Simulation summary

When Cl6 In1 La1 Li1 Na1 (R3, no. 146) is calculated with HSE, the volume is 29.0 Å³ per atom.

We ran AFQMC on Cs1 Ga1 H4 (F-43m, no. 216) and found that its crystal binding energy relative to isolated atoms is 2.454 eV per atom.

When Bi3 Br2 I1 Sr6 (C2/m, no. 12) (+4.5% biaxial strain in the (001) plane, other dimensions held) is calculated with optB88-vdW, the computed bandgap energy is 0.59 eV.

When Hf2NbAl (P4/mmm) (on the lattice of Hf2ZrAl) is calculated with PBEsol+DMFT, the largest screened d-shell local moment in the paramagnetic phase is 0.223 μ_B, the highest instantaneous on-site magnetic moment of the d electrons is 1.743 μ_B and the quasiparticle mass enhancement is 1.088.

We ran HSE on Ir2CuPtAl4 (C222) and found that its density of electronic states g(E) within roughly 0.4 eV on either side of the Fermi level is 0.250 states/eV per atom, its polycrystalline shear modulus in the Voigt-Reuss-Hill approximation is 99.48 GPa, its E_VRH is 256.6 GPa, its ω_max(Γ) of the simulation cell is 480.9 cm^-1, its alloy formation enthalpy from the Cmme parent compounds IrCuAl2 and IrPtAl2 is -33.72 meV atom⁻¹ and its ν_H is 0.290.

When Ga4 Ge2 Se1 Te1 (I-4, no. 82) is calculated with LDA, the volume is 24.2 Å³ per atom.

When Al2 Ga1 N2 P1 (Cm, no. 8) is calculated with HSE, the density of electronic states g(E) within roughly 0.4 eV on either side of the Fermi level is 0.041 states/eV per atom.

We ran HISS on LaLuS2 (P4/mmm) and found that its lowest optical phonon frequency at Γ (imaginary shown as negative) is 77.81 cm^-1.